DFT results

| Formula | Symmetry | Theory | Result |
|---|---|---|---|
| La2Rh4Ge3As | P-4m2 | DFT-r2SCAN | number of electrons in occupied 5d states per La atom 2.1; mean energy of the filled lanthanum 5d states measured from the Fermi level -2.79 eV; number of electrons in occupied 4f states per La atom 0.2; mean energy of the filled lanthanum 4f states measured from the Fermi level -1.93 eV; number of electrons in occupied 4d states per Rh atom 8.3; mean energy of the filled rhodium 4d states measured from the Fermi level -2.84 eV |
| SnTe | P6_3/mmc | r²SCAN+rVV10 | density of electronic states at εF 0.15 per eV per atom |
| K4U5O15(TeO3)2 | P-1 | r²SCAN shifted to the HSE06 gap + SOC | long-wavelength refractive index 1.88; electronic dielectric constant 3.55; index of refraction n for 589 nm light 1.93; birefringence in the long-wavelength limit 0.077; birefringence at a wavelength of 589 nm 0.071; constringence 24 |
| C13H15AlN2 | P-1 | r²SCAN+rVV10 | mean Bader basin volume V_Bader of N 13.5 Å3; mean Bader basin volume V_Bader of H 6.7 Å3; mean Bader basin volume V_Bader of Al 4.6 Å3; mean Bader basin volume V_Bader of C 11.4 Å3 |